Calculated properties

trigonal CaGaGeH (No. 156), +2% biaxial strain parallel to (0001), zero out-of-plane strain
functional: PET-OMAD-S (machine-learned potential)
remark: without LO-TO splitting
highest Γ-point phonon frequency: 1173 cm-1

tetragonal Ni6SbSe2 (No. 107)
functional: LDA
remark: doubtful
crystallographic density Dx: 8.808 g/cm^3